DFT results

Formula & Space group & System & Theory & Nearest-neighbour Re–P distance, charge state +2 [Å] & off-center distance of the Re dopant, charge state +2 [Å] & Nearest-neighbour Re–P distance, charge state +1 [Å] & off-center distance of the Re dopant, charge state +1 [Å] & Nearest-neighbour Re–P distance, charge state 0 [Å] & off-center distance of the Re dopant, charge state 0 [Å] \\
\hline
AlInP$_2$ & P-4m2 & Re-on-In substitution & DD-RSH-CAM & 2.31 & 0.02 & 2.31 & 0.02 & 2.31 & 0.02 \\